Computed values

Mo3Si5C8 (P3m1), +1.5% biaxial strain parallel to (0001), zero out-of-plane strain by r²SCAN => mean distance to the nearest neighbour 1.938 Å, shortest distance from Si to its first shell of neighbours 1.899 Å, longest distance from Si to its first shell of neighbours 1.963 Å
ZnGeSi2O7 (C2), at the lattice parameters of ZnSnSi2O7 by MACE-MPA-0 (machine-learned potential) => lowest optical phonon at the zone centre (negative if imaginary) -46.19 cm⁻¹